When the reaction O-AlBr2* + H2O → O-AlBr(OH)* + HBr (co-reactant's ligand exchange; following O-H* + AlBr3 → O-AlBr2* + HBr; the grafted Al is bonded to one O and two OH of the surface) on hydroxylated α-Al2O3 substrate, (0001) face, bridging OH site density 15.3 nm⁻² (1.37 nm² cell) is calculated with HSE06-D3(BJ)//r2SCAN+rVV10 (remark: not checked against measurements; other bonds change too), the energy of reaction between isolated reactants and isolated products is 0.37 eV, the reaction energy from separated reactants to adsorbed products, before desorption is -0.40 eV and the E_des of the gaseous product is 0.77 eV.
We ran LDA on rescaled PBEsol geometries on the step along [-12-10] (that of faces tilted towards (0001)) on the (10-11) surface of hexagonal cobalt metal (Co) (space group P6_3/mmc, #194) (unreconstructed, terrace ending in a close pair of planes, one layer high, from the vicinal (20-23) surface with terraces 10.0 Å wide, lowest-energy edge termination in PBEsol, whose least coordinated atom is Co with 7 neighbours) (remark: the same calculation in r2SCAN+rVV10 missed its lab check; depends on the convention for the terraces' area, here their perpendicular projection) and found that its energy to form one repeat length of step edge is 287 meV and its step line energy is 118.3 meV/Å.